First-principles data

With r2SCAN, we obtain for CaSc2O4 (space group Cmcm) an energy of formation of -3.68 eV/atom.